DFT results

scandium molybdate (Sc2Mo3O12) (space group Pbcn)
functional: r2SCAN with HSE06 band edges
remark: only lower bounds
n-type doping limit (E_CBM − E_F): 0.10 eV

1T-HfS2 (space group P-3m1)
functional: r2SCAN+rVV10 with HSE06 band edges
n-type doping limit (E_CBM − E_F): -1.11 eV

thorium tetrachloride (ThCl4) (space group I41/amd)
functional: r2SCAN+rVV10 with HSE06 band edges
remark: only lower bounds
n-type doping limit (E_CBM − E_F): 0.31 eV

Sr5V3O12F (space group P63/m)
functional: r2SCAN with HSE06 band edges
remark: only lower bounds
n-type doping limit (E_CBM − E_F): -0.04 eV